compound & case & functional & remark & result \\
\hline
3C-SiC (F-43m) containing 1.8×10²¹ cm⁻³ of substitutional As_C (3.7% of the C sublattice) & without spin-orbit coupling, periodic arrangement of neutral dopant atoms, undoped bulk r2SCAN cell dimensions & TASK on r2SCAN geometries & the same calculation in HSE06 missed its lab check & optical mass m_opt of the unperturbed host bands filled to the same electron concentration 0.356 m_e; unscreened plasma frequency ħω_p (rigid-band model of the undoped host, same electron density) 2.63 eV \\
Tl-doped SiGe (F-43m, 7.3×10²⁰ cm⁻³, 3.12% of Ge sites substituted) & neutral dopants arranged periodically in an ordered alloy, fixed undoped r2SCAN cell, without spin-orbit interaction & TASK on r2SCAN geometries & the same calculation in HSE06 missed its lab check & rigid-band optical mass of the undoped host at the same hole density 0.293 m_e; bare plasma energy for the same number of holes in the rigid bands of the undoped host 1.86 eV \\
Nb-doped 2H-MoSe2 (P63/mmc) with 4.17% of Mo sites substituted (6.7×10²⁰ cm⁻³) & bulk layered compound, periodic impurities in the neutral charge state, lattice vectors from r2SCAN+rVV10 before doping, SOC off & HSE06 on r2SCAN+rVV10 geometries & this method missed its lab check; the sampled k-points may miss some valleys & hole optical mass in the jellium-doped pure host at equal carrier density 0.884 m_e; unscreened ħω_p (undoped host, same hole concentration in jellium) 1.02 eV \\
SiGe:Ga (F-43m, N_Ga = 8.7×10²⁰ cm⁻³, 3.7% of Si sites) & long-range-ordered alloy, regularly spaced neutral dopants, constrained to the pristine r2SCAN cell, no SO coupling & TASK on r2SCAN geometries & the same calculation in HSE06 missed its lab check & rigid-band optical mass of the undoped host at the same hole density 0.301 m_e; bare plasma energy for the same number of holes in the rigid bands of the undoped host 1.99 eV \\